DFT results

Compound	Symmetry	Functional	Calculated band gap [eV]	lab value
HfSnO₄	P2/m	HSE06	3.30	-
ZnBeS₂	Pmc2₁	HSE06	4.40	-
Cs₆Br₇	P2/m	r2SCAN+rVV10	2.51	-
SrAl₂Te₄	I422	HSE06	2.15	-
Ga₃Si₄S₃	P3̄m1	HSE06	1.23	-
AcNiGe	I41md	r2SCAN	0.00	-
RhPdAuIn2	Pmc21	HSE06	0.00	-
Bi₂HgO₄	C2/m	HSE06	2.66	-
Zr₂IrAl₃	P6₃/mmc	r2SCAN	0.00	-
Rb₉Mg₃H₁₄F	I4/mcm	r2SCAN	3.51	-
Mg₂Sc₂O₅	R3̄m	HSE06	6.13	-
UZr3C4	Cmmm	r2SCAN	0.00	-
Na₂AuB₅O₉	P2₁2₁2₁	HSE06	4.77	-
KBa₅Po(BO₃)₃	P6₃mc	HSE06	3.32	-
Nb₃F₇	Cmce	HSE06	1.85	-
scandium tungstate	P2₁3	HSE06	5.92	-
RbK₂VSe₃S	Pnma	r2SCAN+rVV10	1.55	-
lead(II) molybdate	I4₁/amd	r2SCAN0	5.05	-
CsY₂AsS₂	P3̄m1	HSE06	1.31	-
CsSc7In6Te14	R-3	r2SCAN+rVV10	0.00	-
InGaAs2	P-42c	HSE06	0.70	Ga0.5In0.5As (alloy): band gap 0.8 eV (polycrystal, 100 K, direct, n = 5e16 to 2.5e18 cm-3, photoconductivity)
Ni3Pd2	R-3m	r2SCAN	0.00	-
AgAlSiO4	R3c	HSE06	4.21	-
V₂TeO₇	P2₁3	r2SCAN	1.67	-
magnesium selenide	P6₃/mmc	G0W0 with spin-orbit coupling	3.79	MgSe (zinc blende, F-43m): band gap 4.05 eV (300 K)
TiNiAl2	P4/mmm	r2SCAN+rVV10	0.00	-
Co24OsPt23	Cm	r2SCAN	0.00	-
LiBaAl₃N₄	P4₂/m	DD-RSH-CAM with spin-orbit coupling	4.13	-
LiY₂SbO₆	P2₁/c	HSE06	6.15	-
MgNiO₂	R3̄m	HSE06	5.14	-
Mg5Tl2In12Si5As4P20	I-42m	DD-RSH-CAM with spin-orbit coupling	1.23	-
15R-zinc sulphide	-	HSE06	3.43	ZnS (β, zincblende, F-43m): band gap 3.84 eV